the reaction [SiO(OH)3]⁻ + C3H6O3 ⇌ [Si(C3H4O3)(OH)3]⁻ + H2O in aqueous solution (ligand, in any protonation state: L-lactate) was studied in ωB97M-V/SMD//B3LYP-D4 with no outer waters (remark: not checked against measurements, and ωB97M-V/SMD's mean absolute error on binding constants is 8.1 log units), where its log K at 25 °C equals 10.0 and its ΔG°_rxn(25 °C) equals -57.2 kJ/mol.
Within r2SCAN-D4/SMD//B3LYP-D4 with 12 explicit outer waters, the ligand exchange [Zr(OH)4(H2O)2] + NCS⁻ + H⁺ → [Zr(NCS)(OH)3(H2O)2] + H2O in water (ligand, in any protonation state: thiocyanate) (remark: not checked against measurements, and ωB97M-V/SMD's mean absolute error on binding constants is 1.8 log units) is found to have a log K at 25 °C of 3.3.
Within PBE0-D3(BJ)/SMD//B3LYP-D4 with no outer waters and a literature proton hydration energy, the aqueous equilibrium [Zr(OH)2(H2O)6]²⁺ + Cl⁻ + H⁺ ⇌ [ZrCl(OH)(H2O)6]²⁺ + H2O (remark: not checked against measurements, and ωB97M-V/SMD's mean absolute error on binding constants is 8.1 log units) is found to have a log K at 25 °C of 7.7.
the ligand exchange [Sn(OH)4(H2O)2] + NO3⁻ + H⁺ → [Sn(NO3)(OH)3(H2O)2] + H2O in water (ligand, in any protonation state: nitrate) was studied in PBE0-D3(BJ)/SMD//B3LYP-D4 with 12 explicit outer waters (remark: not checked against measurements, and ωB97M-V/SMD's mean absolute error on binding constants is 1.8 log units), where its log K at 25 °C equals 1.5.
Within PBE0-D3(BJ)/SMD//B3LYP-D4 with no outer waters, the aqueous equilibrium [TiF(OH)(H2O)4]²⁺ + HF ⇌ [TiF2(H2O)4]²⁺ + H2O (remark: not checked against measurements, and ωB97M-V/SMD's mean absolute error on binding constants is 8.1 log units) is found to have a log K at 25 °C of 1.7.
Within ωB97M-V/SMD//B3LYP-D4 with no outer waters, the aqueous equilibrium [Ta(C3H2O4)(OH)3(H2O)] + C3H4O4 ⇌ [Ta(C3H2O4)(C3H3O4)(OH)2(H2O)] + H2O (ligand, in any protonation state: malonate) (remark: not checked against measurements, and ωB97M-V/SMD's mean absolute error on binding constants is 8.1 log units) is found to have a log K at 25 °C of -2.9 and a ΔG°_rxn(25 °C) of 16.7 kJ/mol.
Within ωB97M-V/C-PCM//B3LYP-D4 with no outer waters, the aqueous equilibrium [MoO3(OH)]⁻ + C9H7NO ⇌ [MoO3(C9H6NO)(H2O)]⁻ (ligand, in any protonation state: 8-hydroxyquinolinate) (remark: not checked against measurements, and ωB97M-V/SMD's mean absolute error on binding constants is 8.1 log units) is found to have a log K at 25 °C of -1.0.
Within LC-ωPBE-D3(BJ)/SMD//B3LYP-D4 with no outer waters, the aqueous equilibrium [GeF4(OH)2]²⁻ + HF ⇌ [GeF5(OH)]²⁻ + H2O (remark: not checked against measurements, and ωB97M-V/SMD's mean absolute error on binding constants is 8.1 log units) is found to have a log K at 25 °C of 9.7.
the aqueous equilibrium [TaO(OH)3(H2O)2] + C2H5NO2 ⇌ [TaO(C2H4NO2)(OH)2(H2O)] + 2 H2O (ligand, in any protonation state: glycinate) was studied in PBE0-D3(BJ)/SMD//B3LYP-D4 with no outer waters (remark: not checked against measurements, and ωB97M-V/SMD's mean absolute error on binding constants is 8.1 log units), where its log K at 25 °C equals 6.7.
Within ωB97M-V/C-PCM//B3LYP-D4 with no outer waters and a literature proton hydration energy, the aqueous equilibrium [TaO(OH)3(H2O)2] + HSO3⁻ + H⁺ ⇌ [Ta(SO3)(OH)3(H2O)] + 2 H2O (ligand, in any protonation state: sulfite) (remark: not checked against measurements, and ωB97M-V/SMD's mean absolute error on binding constants is 8.1 log units) is found to have a log K at 25 °C of 10.1.
Within r2SCAN-D4/SMD//B3LYP-D4 with 12 explicit outer waters, the ligand exchange [Zr(OH)4(H2O)2] + C2F3O2⁻ + H⁺ → [Zr(C2F3O2)(OH)3(H2O)2] + H2O in water (ligand, in any protonation state: trifluoroacetate) (remark: not checked against measurements, and ωB97M-V/SMD's mean absolute error on binding constants is 1.8 log units) is found to have a log K at 25 °C of 5.3.
Within LC-ωPBE-D3(BJ)/SMD//B3LYP-D4 with no outer waters, the aqueous equilibrium [WO2(C2H3O2)(OH)3]²⁻ + C2H4O2 ⇌ [WO2(C2H3O2)2(OH)2]²⁻ + H2O (ligand, in any protonation state: acetate) (remark: not checked against measurements, and ωB97M-V/SMD's mean absolute error on binding constants is 8.1 log units) is found to have a log K at 25 °C of 3.9.
Within DLPNO-CCSD(T)/CBS//B3LYP-D4 plus ωB97M-V/SMD solvation with no outer waters, the aqueous equilibrium [MoO2(OH)2(H2O)] + C3H4O4 ⇌ [MoO2(C3H3O4)(OH)(H2O)] + H2O (ligand, in any protonation state: malonate) (remark: not checked against measurements, and ωB97M-V/SMD's mean absolute error on binding constants is 8.1 log units) is found to have a log K at 25 °C of 1.4.
Within r2SCAN-D4/SMD//B3LYP-D4 with 12 explicit outer waters, the aqueous-phase complexation reaction Zr(C3H2O4)(OH)2(H2O)4 + C3H4O4 ⇌ Zr(C3H2O4)2(H2O)4 + 2 H2O (ligand, in any protonation state: malonate) (remark: not checked against measurements, and ωB97M-V/SMD's mean absolute error on binding constants is 1.8 log units) is found to have a log K at 25 °C of 7.1.
Within ωB97M-V/SMD//B3LYP-D4 with 12 explicit outer waters, the aqueous equilibrium [SiO2(OH)2]²⁻ + C3H6O3 ⇌ [SiO(C3H4O3)(OH)2]²⁻ + H2O (ligand, in any protonation state: L-lactate) (remark: not checked against measurements, and ωB97M-V/SMD's mean absolute error on binding constants is 1.8 log units) is found to have a log K at 25 °C of 7.0 and a ΔG°_rxn(25 °C) of -40.2 kJ/mol.
Within PBE0-D3(BJ)/SMD//B3LYP-D4 with 12 explicit outer waters, the solution-phase reaction HF + [HfF2(OH)4]²⁻ → H2O + [HfF3(OH)3]²⁻ (solvent: water) (remark: not checked against measurements, and ωB97M-V/SMD's mean absolute error on binding constants is 1.8 log units) is found to have a log K at 25 °C of 8.3.